the (112̄0) Pb₃Cd₂S₃Te₂ surface (R3m) (d_slab = 6.3 Å) was studied in PET-OMAD-S (machine-learned potential), where its surface energy σ equals 0.44 J/m2.